Computed values

the second transition state in the aqueous cleavage of the Ti-N bond of Ti(OH)3-NH2 (a cluster model of the oxidised surface of a nitride of Ti) by HO2⁻ (keeping its O-O bond), 3 further explicit waters, etchant at 1 mol/L, a path on which the metal first binds the new group; at this point: Ti-N breaks; ωB97M-V/SMD//B3LYP-D4; Wiberg bond order (WBO) of the titanium–nitrogen bond to the leaving group: 0.05